Simulation summary

Compound	Space group	Method	Largest thickness-shear coupling k² [%]	Maximum e31,f [C m⁻²]	Maximum harvesting FOM (e31,f)²/(ε_0ε_r) [GPa]
Pb3GeO5	P21	r²SCAN	1.3	0.19	0.31
cubic ordered Cd₀.₇₅Zn₀.₂₅S	P-43m, No. 215	r²SCAN	2.9	0.29	1.0
trigonal YBiO₂S	P3m1, No. 156	r²SCAN	6.1	1.05	4.3
2H-MoSeS	P6₃mc, No. 186	r²SCAN+rVV10 and r²SCAN	1.1	0.03	0
orthorhombic Ca₂MgP₂	Cmc2₁, No. 36	r²SCAN	3.3	0.51	2.0
Nd3CuSiS7	P63	r²SCAN	4.8	0.72	3.7
tetragonal Zn₅In₂Te₈	I-4m2, No. 119	r²SCAN+rVV10 and r²SCAN	0.0	0.02	0
orthorhombic BaSrMgAsP	Cmc2₁, No. 36	r²SCAN+rVV10 and r²SCAN	10.4	0.84	5.1
rhombohedral MnTi₃V₂(PO₄)₆	R3, No. 146	r²SCAN+U and HSE06	0.9	0.14	0.22
tetragonal MgAl₂Se₄	I-42m, No. 121	r²SCAN+rVV10 and r²SCAN	1.6	0.18	0.53
tetragonal Ca₂GeSiN₄	I-4, No. 82	r²SCAN	27.7	3.38	66.6
tetragonal Zn₃Mn₉O₁₆	P-4m2, No. 115	r²SCAN+U and HSE06	0.1	0.09	0.08